Calculated properties

We ran r2SCAN on a Ga atom (neighbours O at 1.88, 1.93, 1.96 and 2.00 Å; H at 1.72 and 1.91 Å; nearest metal Zn at 2.97 Å; 1.7 Å from the defect) at an O vacancy holding two H (charge 0; as two H on metals; the missing O was bonded to 2 Ga and 1 Zn; nearest metals Ga at 1.7 Å, Zn at 1.8 Å, Ga at 2.1 Å, Ga at 3.0 Å and Ga at 3.3 Å) in amorphous Ga-Zn oxide (Ga:Zn = 2:1) (remark: not checked against measurements; a learned potential made the glass; with the core hole its sign may differ) and found that its initial-state Ga 1s binding-energy shift (relative to its element's mean in the defect-free film) is -0.05 eV and its initial-state Ga 1s binding-energy shift (relative to the same atom without the defect) is 0.11 eV. When an O atom (bonded to 4 In; 2.89 Å from the defect) at interstitial H (charge -1; as a hydroxyl; nearest metals In at 2.4 Å, Ga at 2.4 Å, In at 2.6 Å, In at 2.6 Å and In at 3.1 Å) in amorphous ternary oxide containing indium and gallium in a mole ratio of 2 to 1 is calculated with HSE06 on r²SCAN geometries (remark: such values missed their lab check; a learned potential made the glass; metals trap two of the electrons, and in HSE06 such forms are almost never as stable as charge +1; includes a lasting rearrangement of the glass; the sign means little, as η is near 1), the quadrupole coupling C_Q of ¹⁷O is 2.97 MHz.